According to derived from the RPA on formation and cohesion (on r²SCAN's orbitals), TiRhAs (space group Pnma) has a RPA heat of formation per unit mass of 1.189 kJ/g.
According to derived from the RPA on formation and cohesion (on r²SCAN's orbitals), ScBC (space group Cmcm, no. 63) has a RPA heat of formation per unit mass of 2.566 kJ/g.
According to derived from the RPA on formation and cohesion (on r²SCAN's orbitals), Ti3AlC2 (space group P63/mmc) has a RPA heat of formation per unit mass of 2.454 kJ/g.
At the derived from the RPA on formation and cohesion (on r²SCAN's orbitals) level, Cd5TeS4 (space group I-4m2, no. 119) shows a RPA heat of formation per unit mass of 0.828 kJ/g.